With PBEsol, we obtain for Si_Mo at the coincidence interface of tetragonal MoSi₂(110) with TiN(001) (1 antisite/1.06 nm², 6:12 surface-cell match, twist angle 1.7°, strain in TiN of 2.7% and -3.8%) (remark: not checked against measurements; an idealized interface, with no sites tried inside the TiN) a lowest segregation energy, referenced to a substitutional site in bulk MoSi₂ (negative values favour segregation) of -3.09 eV.